Simulation summary

Task: estimate the LDA result for chalcopyrite MgGeAs2.
Answer: volume per atom 24.4 A^3/atom

Task: estimate the r2SCAN result for KNbS3 in Amm2 (remark: doubtful: it relaxed to a cell whose proportions differ from the given one's by over 8%; without LO-TO splitting).
Answer: ω_max(Γ) 458 cm^-1

Q: What does PBEsol give for Ba2Au2SnSbGe4 in No. 38?
A: The B0 is 65 GPa.

Task: estimate the PBEsol result for In7NP6 in No. 119.
Answer: B0 73 GPa

Task: estimate the PBEsol result for VNb3 in No. 225.
Answer: room-temperature resistivity 23.1 μΩ-cm

Task: estimate the r²SCAN+D3(BJ)-ATM result for ordered Sr0.5Ca0.5O in No. 62.
Answer: static εr 14.9

Task: estimate the HSE06 result for LaAuSe2 in Pnnm.
Answer: computed E_gap 2.31 eV

Q: What does PBEsol+U give for YFeB2O6 in No. 148 (remark: not the ground state)?
A: The largest on-site spin moment is 4.345 Bohr magnetons.

Q: What does HSE06 give for Rh2Sb in No. 225?
A: The near-Fermi-level density of states (DOS, window half-width ≈ 0.2 eV) is 0.308 states/eV per atom and the average vF is 9.841 10⁵ m/s.

Task: estimate the r2SCAN result for WAlO4 in No. 65 (uniaxial [001] strain of -1.5%).
Answer: lowest zone-center optical phonon frequency (negative if imaginary) 156.6 cm^-1

Task: estimate the PBEsol result for BaPt2Zn3 in No. 191.
Answer: B0 98 GPa

Experiment gives BaTiO3 (tetragonal, P4mm) a smallest direct gap of 3.13 eV (single crystal, 298 K, from k^2 extrapolation, optical absorption edge).
Q: What does mBJ give for BaTiO3 in No. 38?
A: The computed minimum direct band gap is 3.620 eV.

Task: estimate the r2SCAN result for RbLiF2 in Cmcm.
Answer: me* 0.55 mₑ

Task: estimate the MACE-MPA-0 (machine-learned potential) result for CaYPd4Zn2 in No. 187.
Answer: polycrystalline shear modulus in the Voigt-Reuss-Hill approximation 29.50 GPa, VRH-averaged elastic modulus E 77.07 GPa, elastic stiffness constant C11 125.5 GPa, elastic stiffness constant C12 61.89 GPa, elastic stiffness constant C13 41.86 GPa and elastic stiffness constant C33 79.32 GPa

Task: estimate the HSE06 result for Lu2NS in R3m.
Answer: computed E_gap 0.00 eV

Measurements on SnS2 (P-3m1) find a formation enthalpy of -167.4 kJ/mol, or -0.5783 eV/atom (298 K).
Q: What does HSE06 give for SnS2 in No. 122 (remark: doubtful: it includes the strain energy of another functional's geometry)?
A: The enthalpy of formation is -0.36 eV/atom.